crystal; system; functional; remark; result
reaction Si2H6* → 2 SiH3* on Co/Si-terminated CoSi(100) precovered with 3.2 Me-amd per nm²; 1.56 nm² cell, Me-amd: N,N'-dimethylacetamidinate; RPBE//rev-vdW-DF2; "the layer has a lower arrangement that the search missed; the saddle has no imaginary mode on a rigid slab"; "ETS − E(separately adsorbed products) 1.16 eV; ETS relative to the gas-phase reactant 1.42 eV"
SiH2Cl2* → SiH2Cl* + Cl* elementary reaction on Si-terminated CoSi2 ((111) facet) with an Cl precoverage of 9.0 per nm²; supercell area of 1.12 nm²; rev-vdW-DF2; "this method missed its lab check on clean surfaces' barriers; the surface itself rearranges; the layer rearranges into a higher form than its reference, and a lower one may exist; the barrier may be too high, as the path starts above the reactants' lowest state; may include a further rebuilding of the surface"; ETS − E(separately adsorbed products) 1.87 eV
reaction Mo(PhMe)2* → Mo(cyclo[C(CH2)CHCHCHCHCH])(PhMe)* + H* on Mo(110) precovered with 9.1 O per nm²; supercell area of 1.75 nm²; r²SCAN+rVV10//rev-vdW-DF2; "the same calculation in rev-vdW-DF2 missed its lab check on clean surfaces' barriers; the barrier may be too high, as the path starts above the reactants' lowest state; the layer rearranges into a higher form than its reference, and a lower one may exist"; ETS − E(separately adsorbed products) 3.00 eV